Simulation summary

Within r2SCAN, CaLi4As2 in C2/m (on the lattice of CaLi4P2) (remark: doubtful) is found to have an average electron effective mass of 0.41 m_0.